DFT results

* RuBiPb [Fdd2]: PBEsol+DMFT computed band gap 0.00 eV
* SnSTe [R3m]: r2SCAN meta-GGA unit cell dimension a 7.899 Å, c lattice constant 19.16 Å
* beta-Lu2Si2O7, Ir_Lu, 1 in 6: mBEEF (remark: doubtful: it includes the strain energy of another functional's geometry) energy of substitution 10.34 eV
* Cs2SnHgBr6 [Fm-3m], neutral Sn vacancy, 40-atom cell, from the pure elements: r2SCAN+D3(BJ) (remark: doubtful) energy of formation 1.04 eV
* Pt4CoCuAl6 [I4/mmm]: r2SCAN meta-GGA near-Fermi-level density of states (DOS, window half-width ≈ 0.4 eV) 0.339 states/eV per atom
* Ge4Si3 [Cm], Li_i^{0}, 42-atom cell, Ge-rich: HSE06 hybrid DFT (remark: doubtful: it includes the strain energy of another functional's geometry) energy of formation 0.60 eV
* InNiO3 [R3c]: r2SCAN meta-GGA maximum atom-resolved spin moment 0.986 μB
* NiAgCu6 [Pm], B_i^{0}, 32-atom cell: WC near-Fermi-level density of states (DOS, window half-width ≈ 0.4 eV) 0.373 states/eV per atom
* TeO3 [P6322], neutral Te vacancy, 48-atom cell: DFT-LDA total spin moment per cell 6 μB, maximum atom-resolved spin moment 0.690 μB
* ZnSi2O5 [Cmcm]: HSE06 hybrid DFT computed minimum direct band gap 6.168 eV
* (10-10) InBiSe2 surface [R-3m], 8.5 Å film: HSE06 hybrid DFT (remark: doubtful: it includes the strain energy of another functional's geometry) surface energy 0.28 J m-2
* Cu2Ga2STe3 [C2], Ag_Cu, 1 in 8: HSE06 hybrid DFT computed largest Eg near the Fermi energy 1.397 eV, computed occupied-unoccupied gap 1.397 eV
* TiMo2Si2C5 [R3m], V_Si^{0} (site 1 of 2), 40-atom cell: r2SCAN meta-GGA average outward movement of the atoms coordinating the defect site 0.402 Å, largest displacement magnitude among host-lattice atoms 0.486 Å
* Cs2MgMnCl6 [I4/mmm]: DFT (PBEsol) maximum atom-resolved spin moment 4.443 μB
* Hf6O [C2/m], N_O, 1 in 4: r2SCAN meta-GGA near-Fermi-level density of states (DOS, window half-width ≈ 0.4 eV) 0.590 states/eV per atom
* YbNi2AsP [Fmm2]: MACE-MPA-0 (machine-learned potential) Debye temperature ΘD from the average sound velocity 330.0 K